First-principles data

When a (110) film of MgYPdAu (about 12 Å thick, with Cu for the outermost Au) is calculated with r2SCAN, the vacuum work function is 3.29 eV.

When tetragonal lanthanum palladium germanide (LaPd₄Ge₂) [P4₂/mnm] is calculated with PET-OMat-S (machine-learned potential), the C44 is 56.77 GPa, the νH is 0.345, the polycrystalline longitudinal sound velocity is 4.360 km s⁻¹, the aggregate shear-wave velocity VS is 2.121 km s⁻¹ and the Debye characteristic temperature from elastic data is 270.2 K.